Calculated properties

We ran hybrid DFT (HSE06) on LuGaO3 [P63/mmc] and found that its calculated smallest direct band-gap energy Eg,dir is 4.54 eV and its ρ_calc is 8.12 g/cm³. In the lab, LuGaO3 (phase not stated) shows a density of 8.8 g/cm³.